First-principles data

## MoGeAs (No. 153)
MACE-MPA-0 (machine-learned potential) results
isotropic shear modulus μ (Hill approximation): 52.29 GPa
Young's modulus (Voigt–Reuss–Hill average): 140.2 GPa
C11: 235.6 GPa
C12: 87.29 GPa
C13: 109.2 GPa
C33: 232.8 GPa